First-principles data

1. decomposition of adsorbed SiBr<sub>2</sub> to adsorbed SiBr and adsorbed Br on silicon-terminated NbSi<sub>2</sub>(10-12) with 15.6 preadsorbed silicon atoms per square nanometer, slab cell with a surface area of 1.53 nm²: harmonic transition-state theory on optB88-vdW//rev-vdW-DF2 (remark: the same calculation in rev-vdW-DF2 missed its lab check on clean surfaces' barriers; the layer has a lower arrangement that the search missed; the surface itself rearranges; the layer is metastable) log10 of the reaction probability per gas-surface collision at 300 °C 0.0
2. a shorted capacitor of polar (Pca21) Hf0.5Zr0.5O2 (111) between Rh(111) electrodes, 6 cation planes thick, ordered alloy, fcc Rh strained to fit the film, abrupt single-domain model, polarization counted from cubic fluorite, with 1/2 O added and 1/2 H added for each outermost cation at its top interface, at the top electrode: r²SCAN+rVV10 (remark: this method missed its lab check; includes any change in the interface's bonding) change in electron barrier height on polarisation reversal (pointing away from the electrode minus towards it) -0.27 eV, λ<sub>eff</sub> -0.034 Å